Computed values

r2SCAN+rVV10 gives a free-standing (100) film of 12 cation layers cut from polar orthorhombic (Pmn21) HfO2 (indexed on a 3.4 × 5.1 × 3.8 Å cell, bare) (remark: not checked against measurements) a mean bond length in cation layer 1 (counted from the surface, mean of both faces) of 2.044 Å, a mean bond length in cation layer 2 (counted from the surface, mean of both faces) of 2.131 Å, a mean bond length in cation layer 3 (counted from the surface, mean of both faces) of 2.120 Å, a mean bond length in cation layer 4 (counted from the surface, mean of both faces) of 2.131 Å, a mean bond length in cation layer 5 (counted from the surface, mean of both faces) of 2.127 Å and a mean bond length in cation layer 6 (counted from the surface, mean of both faces) of 2.128 Å. CCSD(T) with measured sublimation enthalpies gives the reaction Ru(PhEt)(chd)(g) + 28 H2O(g) → Ru(s) + 14 CO2(g) + 37 H2(g) (PhEt: ethylbenzene, chd: 1,3-cyclohexadiene) a reaction enthalpy at 298 K of 11.97 eV. DFT (PBEsol) gives complex of one Si atom on an Y site and one Y vacancy in Si1 Y1 [Cmcm, #63] (remark: the same calculation in r2SCAN missed its lab check on diffusion in compounds) an effective formation energy (stoichiometric crystal at 300 °C) of 4.49 eV. RPBE on r2SCAN geometries gives Ti on Al's site in RuAl [Pm-3m] (rich limits set by the pure elements or spontaneous vacancies, ignoring other compounds) (remark: not checked against measurements) a solution energy (Ru-rich, Ti from bulk Ti) of -1.81 eV and a solution energy (Al-rich, Ti from bulk Ti) of -0.54 eV.